boron arsenide [F4̄3m], intrinsic stacking fault (ISF) on (111), 3% out-of-plane compression, with work against the resulting constant stress counted in the energy by r2SCAN => dilatation normal to the fault plane 0.06 Å, change in electron potential energy across the fault in the direction of the cation face -0.083 eV
aluminum antimonide [F4̄3m], (111) extrinsic stacking fault by r2SCAN => dilatation normal to the fault plane 0.03 Å, change in electron potential energy across the fault in the direction of the cation face 0.006 eV